When Zr2Hf2S7Se [Cm] is calculated with r2SCAN+D3(BJ), the avg. interlayer spacing is 5.909 Å. When niobium tin sulfide (Nb2Sn3S10) [C2/m] is calculated with r2SCAN+D3(BJ), the avg. interlayer spacing is 5.802 Å. When NbWS2Te2 [Cm] is calculated with r2SCAN+D3(BJ), the avg. interlayer spacing is 6.779 Å. When Pb5S2I6 [C2/m] is calculated with r2SCAN+rVV10, the avg. interlayer spacing is 6.786 Å. When hafnium zirconium titanium telluride (Hf2ZrTiTe8) [C2/m] is calculated with r2SCAN+D3(BJ), the avg. interlayer spacing is 6.732 Å. We ran r2SCAN+D3(BJ) on tantalum tungsten molybdenum sulfide (Ta2W2MoS10) [Cm] and found that its avg. interlayer spacing is 6.101 Å. We ran r2SCAN+D3(BJ) on Zr3Hf2Se7Te3 [Cm] and found that its avg. interlayer spacing is 6.414 Å. We ran r2SCAN+D3(BJ) on WMo3ReS10 [Cm] and found that its avg. interlayer spacing is 6.120 Å. When Pt2ZrSe5Te [Cm] is calculated with HSE06+D3, the avg. interlayer spacing is 6.245 Å. We ran rVV10 on vanadium tin selenide (VSn4Se10) [C2/m] and found that its avg. interlayer spacing is 5.853 Å. We ran r2SCAN+D3(BJ) on Sn2S3Se [Cm] and found that its avg. interlayer spacing is 6.035 Å. We ran HSE06+D3 on HgTeSe2 [C2/m] and found that its avg. interlayer spacing is 3.798 Å. When SnGeSTe [Pm] is calculated with r2SCAN+rVV10, the avg. interlayer spacing is 11.24 Å. When Sb2AsSe2 [C2/m] is calculated with HSE06+D3, the avg. interlayer spacing is 5.504 Å. We ran r2SCAN+D3(BJ) on ZrSnSe4 [P2/m] and found that its avg. interlayer spacing is 6.166 Å. When chromium gallium selenide (CrGaSe3) [P21/m] is calculated with r2SCAN+rVV10, the avg. interlayer spacing is 10.01 Å. We ran r2SCAN+D3(BJ) on HfTa2Te6 [C2/m] and found that its avg. interlayer spacing is 6.815 Å. When MoTe2 [P21/m] is calculated with r2SCAN+D3(BJ), the avg. interlayer spacing is 6.982 Å. We ran r2SCAN+D3(BJ) on HfTaSe2Te2 [C2/m] and found that its avg. interlayer spacing is 6.554 Å. We ran HSE06+D3 on SnGeS2Se2 [Cm] and found that its avg. interlayer spacing is 6.169 Å. We ran r2SCAN+D3(BJ) on PtTaS2Se2 [Cm] and found that its avg. interlayer spacing is 5.913 Å. We ran r2SCAN+D3(BJ) on WMoS3Se [Cm] and found that its avg. interlayer spacing is 6.280 Å. When BiAs3S6 [P21/m] is calculated with r2SCAN+D3(BJ), the avg. interlayer spacing is 9.261 Å. When titanium sulfide (TiS2) [C2/m] is calculated with r2SCAN+D3(BJ), the avg. interlayer spacing is 5.795 Å.